{"formula": "W9C", "sg": "C2/m", "xc": "DFT-r2SCAN", "formation energy per atom [eV/atom]": 0.0}